Computed values

NV⁻ in diamond at (−2, +1, −0.5)% strain by VASP (PBE) -> longitudinal zero-field splitting 3027 MHz, transverse anisotropy parameter E 60.3 MHz, carbon-13 dipolar hyperfine constant b at the C1 site 26.1 MHz
ClV⁺ center in 3C-SiC with one side and one back Sn atom under (0, +2, −2)% strain by PBE spin-spin tensor -> longitudinal zero-field splitting 1485 MHz
+1 charge state of ClV with one carbon atom in a back position in 3C-SiC strained by (+0.8, −0.6, 0)% by VASP (HSE06) -> longitudinal zero-field splitting 2490 MHz, transverse anisotropy parameter E 562 MHz, a_iso(¹³C) at C1 57.7 MHz, carbon-13 dipolar hyperfine constant b at the C1 site 31.3 MHz